First-principles data

[rVV10] C6H18Cr2N12 (R-3), at p = 2 GPa: lowest optical-branch frequency at the BZ center (negative for an imaginary mode) = 65.40 cm^-1
[rVV10] Si2H7N3O2 (P-1): lowest optical-branch frequency at the BZ center (negative for an imaginary mode) = 30.75 cm^-1
[GAM] TiCoPtZn (F-43m) (remark: not the ground state): lowest optical-branch frequency at the BZ center (negative for an imaginary mode) = 171.5 cm^-1
[DFT (PBEsol)] Pd2Pb3 (P63/mmc): lowest optical-branch frequency at the BZ center (negative for an imaginary mode) = 34.32 cm^-1
[PET-OMat-S (machine-learned potential)] W4Ru5Al (P4/mmm): lowest optical-branch frequency at the BZ center (negative for an imaginary mode) = 56.28 cm^-1
[MACE-MPA-0 (machine-learned potential)] Ca3Sc2O6 (I4/mmm): lowest optical-branch frequency at the BZ center (negative for an imaginary mode) = -110.3 cm^-1
[PET-OMat-S (machine-learned potential)] PrNiGe (P63/mmc) (remark: doubtful: it relaxed to a cell whose proportions differ from the given one's by over 8%): lowest optical-branch frequency at the BZ center (negative for an imaginary mode) = 75.85 cm^-1
[rVV10] AuSnBi (F-43m): lowest optical-branch frequency at the BZ center (negative for an imaginary mode) = 74.77 cm^-1
[r2SCAN+D3(BJ)] C10H10Br4 (P21/c), at p = 4 GPa: lowest optical-branch frequency at the BZ center (negative for an imaginary mode) = 39.92 cm^-1
[SevenNet-0 (machine-learned potential)] MoFe3 (Pmmn): lowest optical-branch frequency at the BZ center (negative for an imaginary mode) = 78.13 cm^-1
[DFT (PBEsol)] ordered Mg0.5Zn0.5S (P-4m2): lowest optical-branch frequency at the BZ center (negative for an imaginary mode) = 95.96 cm^-1, average high-frequency dielectric constant = 5.021, zero-frequency electronic refractive index (directional average) = 2.241, ne − no = -0.035
[EAM (force field)] Fe7Co9 (I4/mmm): lowest optical-branch frequency at the BZ center (negative for an imaginary mode) = 92.10 cm^-1